First-principles data

With DFT-r2SCAN, we obtain for Ag₂Zn intermetallic [No. 164] (spin polarization neglected) a ΔEf of 0.0 eV/atom. With DFT-r2SCAN, we obtain for Mn₂FePt intermetallic [No. 123] a ΔEf of -0.3 eV/atom. With DFT-r2SCAN, we obtain for the cobalt nickel aluminum silicide Co₃NiAlSi₃ [No. 4] a ΔEf of -0.5 eV/atom. Calculations on Ba₂Sb₂Te₅ [No. 14] (spin polarization neglected) with HSEsol yield a ΔEf of -1.0 eV/atom.